Calculated properties

Calculations on ordered Ba₀.₅Sr₀.₅H₂ [#26] (element: H, temperature: 600, vacancies: 2) with PET-MAD corrected by rev-vdW-DF2, by classical dynamics (remark: the mean slope of a curved Arrhenius plot) yield an Arrhenius activation energy of hydrogen diffusivity with 2% of hydrogen sites unoccupied from MD simulations using a DFT-corrected machine-learning potential of 0.40 eV.